DFT results

formula; case; functional; remark; VBM depth below vacuum [eV]
Ga3As2N; sheet; DFT (LDA); -; 4.8
CdZnCl4; sheet, +1% biaxial strain in its plane; hybrid DFT (HSE06); -; 8.9
MoO3; sheet; vdW-DF; -; 8.4
CdPbO₂; two-dimensional structure, isotropic in-plane strain of +2%; DFT-PBEsol; -; 4.0
Pb₂Sn₂I₇Br; two-dimensional structure; DFT-PBEsol; doubtful; 6.0
Sb₃GaSe₄Te₂; two-dimensional structure, isotropic in-plane strain of +1%; HSE06@PBE; doubtful; 5.4
BiGaTe₃; two-dimensional structure; rSCAN; doubtful; 4.3
HfZrO₃Te; two-dimensional structure, uniaxially strained by +2% along a shortest lattice vector, transverse dimensions unchanged; DFT-PBEsol; doubtful; 5.1
Al₂SeS; two-dimensional structure, isotropic in-plane strain of +1.5%; hybrid DFT (HSE06); -; 6.6
cadmium iodide; two-dimensional structure; hybrid DFT (HSE06); -; 7.0
InGaSe2; sheet, on the lattice of InGaS2; PBEsol+D3; doubtful; 5.5
InGaS₂; two-dimensional structure, lattice fixed to that of InGaSe₂; DFT-PBEsol; doubtful; 6.1
HfSSe; sheet; DFT (r2SCAN); doubtful; 6.1
GeSb2Se4; sheet; rev-vdW-DF2; doubtful; 5.8
GeSe2; sheet, +0.8% biaxial strain in its plane; DFT (r2SCAN); -; 6.0
SnSiF₈; two-dimensional structure; DFT-PBE; -; 10.6
GeBiSbTe₄; two-dimensional structure; DFT-PBE; doubtful; 4.6
BiAsSTe₂; two-dimensional structure, lattice fixed to that of BiSbSTe₂; PBEsol+D3(BJ); doubtful; 5.3
YGe2SbS5; sheet; HSE06@PBE; doubtful; 5.8
indium(III) chloride; two-dimensional structure; r2SCANh; -; 9.1
Hf₄S₃Te₃Se₂; two-dimensional structure, isotropic in-plane strain of +2%; LAK; -; 5.1
HfPt₃Se₈; two-dimensional structure, isotropic in-plane strain of +1.6%; DFT-PBE; -; 5.6
Mo₃S₅Te; two-dimensional structure; r2SCAN+rVV10; doubtful; 5.4
ZrSnS₄; two-dimensional structure; DFT-PBE; -; 6.6
zirconium nitride bromide; two-dimensional structure; RPBE; -; 6.3
TiSnF₈; two-dimensional structure; HSEsol; -; 12.5
PbSnO₂; two-dimensional structure, uniaxially strained in-plane by +2%, normal to a shortest lattice vector, remaining dimensions unchanged; DFT (LDA); -; 5.0
SnPtSe₄; two-dimensional structure, uniaxially strained in-plane by +1.2%, normal to a shortest lattice vector; DFT-PBE; -; 5.5
Ga₄Se₃S; two-dimensional structure; LAK; doubtful; 6.3
ZrSn3S8; sheet; WC; -; 6.6
GeSb₂Se₂Te₂; two-dimensional structure, isotropic in-plane strain of +3.6%; DFT (LDA); doubtful; 6.2
MgCdCl4; sheet, +2% uniaxial strain in its plane, at right angles to a shortest lattice vector; HSE06@PBE; -; 9.0